Computed values

[harmonic transition-state theory on rev-vdW-DF2] the reaction AlH(N(CH3)2)2* → Al(N(CH3)2)2* + H* on Al-terminated NiAl(100) (remark: this method missed its lab check on barriers): 200 °C forward rate constant, log10(k/s⁻¹) = 7.7, 300 °C forward rate constant, log10(k/s⁻¹) = 8.7, 400 °C forward rate constant, log10(k/s⁻¹) = 9.4, log10(k_rev/s⁻¹) at 300 °C, per site at unit coverages = 9.1, log10 of the reactive sticking probability at 300 °C = 0.0
[TASK on r2SCAN+rVV10 geometries] 2H-MoS2:Sb (P63/mmc, [Sb] = 3.7×10²⁰ cm⁻³, 1% of S sites), bulk layered material, ordered neutral dopants, lattice constants fixed at pristine r2SCAN+rVV10 values, SOC neglected (remark: the same calculation in HSE06 missed its lab check): optical effective mass of the undoped host at the same hole concentration in the rigid-band approximation = 0.752 m₀, unscreened ħω_p (undoped host, rigid bands, same hole concentration) = 0.823 eV
[LAK on r2SCAN geometries] non-crystalline In–Ga–Zn oxide with [In]:[Ga]:[Zn] = 1:3:6, Ga atom (bonded to 4 O; 3.64 Å from the defect) at interstitial H (charge +1; as a hydroxyl; nearest metals Zn at 2.3 Å, Zn at 2.4 Å, Zn at 2.5 Å, Zn at 2.6 Å and In at 2.8 Å) (remark: such values missed their lab check; a learned potential made the glass; includes a lasting rearrangement of the glass): C_Q (e²qQ/h) of ⁷¹Ga = 18.4 MHz
[r2SCAN+rVV10] a free-standing (001) film of 6 cation layers cut from monoclinic (P21/c) HfO2, 2×1 cell, bare, doped with 2 Dy for Hf and 1 O vacancy per 53 Å² cell, dopants in the middle layers (remark: not checked against measurements): average bond-vector distortion on doping, cation layer 1 from the surface, two-face average = 0.06 Å, average bond-vector distortion on doping, cation layer 2 from the surface, two-face average = 0.11 Å, average bond-vector distortion on doping, cation layer 3 from the surface, two-face average = 0.31 Å
[r2SCAN on HSE06 geometries] HZO (No. 7), F-for-O substitution complexed with a La-for-Hf substitution, polar orthorhombic phase, Hf and Zr in alternate (001) planes, charge -1, spin 1/2, on the O site with 1 Hf and 2 Zr at a mean 2.11 Å, about C1 symmetry, nucleus: Hf with 7 O at 2.05 to 2.23 Å, 3.38 Å from the atom with the most spin: net spin within the atom's Voronoi cell = 0.019 electrons
[r2SCAN ΔSCF on r2SCAN+rVV10 geometries] surface-hydroxylated anatase TiO2(001) (4.7 OH_t/nm²), C atom (in C11H19O2Ti; bonded to 3 H and C; 4.4 Å above the adsorbate-free surface's top heavy atom; one of 3 alike) of the adsorbed product of the step O-Ti(C5Me5)(OMe)2* + H2O → O-Ti(C5Me5)(OH)(OMe)* + MeOH (earlier: Ti(C5Me5)(OMe)3 binds at O-H and loses OMe as MeOH), at a coverage of 0.78/nm² (remark: not checked against measurements; the real surface's full reconstruction is left out; the product may have lower forms): core-level C 1s binding-energy shift (relative to C bonded to 3 H and C in gaseous Ti(C5Me5)(OMe)3) = 0.91 eV, initial-state part of the C 1s shift (relative to C bonded to 3 H and C in gaseous Ti(C5Me5)(OMe)3) = 1.65 eV, final-state (screening) part of the C 1s shift (relative to C bonded to 3 H and C in gaseous Ti(C5Me5)(OMe)3) = -0.74 eV
[DFT (r2SCAN)] amorphous gallium zinc oxide with an atomic Ga:Zn ratio of 2:1, O atom (bonded to 2 Ga and 1 Zn; 3.90 Å from the defect) at an O vacancy holding one H (charge -1; as H on metal; the missing O was bonded to 2 Ga and 2 Zn; nearest metals Ga at 1.8 Å, Zn at 2.1 Å, Zn at 2.1 Å, Ga at 2.4 Å and Ga at 3.3 Å) (remark: not checked against measurements; a learned potential made the glass; metals trap two of the electrons; includes a lasting rearrangement of the glass; without the cell's charged background, about 0.2 eV higher per unit of positive charge; with the core hole its sign may differ): ΔE_B(O 1s, initial state) with respect to the pristine-film O average = -0.28 eV, O 1s binding energy shift without final-state effects, relative to the same atom in the absence of the defect = 0.27 eV
[DFT (r2SCAN)] Zr (P63/mmc), in shear on (10-10) along [-12-10], other stresses relaxed: d_min(Zr–Zr) at peak stress (neighbor pairs of the unstrained lattice) = 3.16 Å, longest Zr–Zr bond length at peak stress (bonds as defined in the unstrained crystal) = 3.40 Å
[PBE0-D3(BJ) on r2SCAN+rVV10 geometries] non-crystalline Ta2O5, one Kr atom, at the minimum-energy site of one simulation cell, centre 2.58 Å from the closest atom of the guest-free glass, closest contact Kr···O = 2.81 Å (remark: not checked against measurements; a learned potential made the glass): solution energy E_sol (gas-phase reference, negative = bound) = 0.57 eV
[DD-r2SCAN] theta-alumina (No. 12), Mg-for-Al substitution complexed with a Mg-for-Al substitution, energetically preferred configuration in each charge state (remark: the pair may not be bound; the supercell may bias an open shell's anisotropy; not checked against measurements): algebraically smallest eigenvalue of P_ij, the elastic dipole tensor, in the -1 charge state with E_F at the valence-band edge (positive if the crystal expands) = 12.8 eV, middle eigenvalue of the elastic dipole tensor, charge state -1, E_F at the valence band maximum (positive for lattice expansion) = 15.1 eV, maximum principal elastic dipole, charge -1, E_F − E_VBM = 0 (positive for expansion) = 19.8 eV
[hybrid DFT (HSE06)] bixbyite indium oxide, Ga-for-In substitution complexed with a N-for-O substitution, charge +2, spin 1/2, on the In site with 6 O at a mean 2.19 Å, about C1 symmetry, nucleus: In with 6 O at 2.13 to 2.34 Å, 3.32 Å from the atom with the most spin: C_Q(¹¹⁵In) = 192 MHz, quadrupolar asymmetry parameter η_Q = 0.38, net spin within the atom's Voronoi cell = 0.010 electrons, atomic s spin population ρ_s (PAW sphere) = 0.003 electrons, p-orbital spin population in the atom's PAW sphere = 0.005 electrons, d-projected spin magnetization within the atom's PAW sphere = 0.004 electrons
[HSE06 ΔSCF on r2SCAN+rVV10 geometries] bare (0001) β-Si3N4, F atom (bonded to C, and to Si of the surface) of intact adsorbed CHF3, at a coverage of 0.67/nm² (remark: not checked against measurements; the surface is metastable, as it has a lower form; at best metastable, as a reacted form is lower; less sure, as electrons probably drifted into a level that the hole pulls down): ΔBE(F 1s) vs. F bonded to C in CHF3(g) = -0.62 eV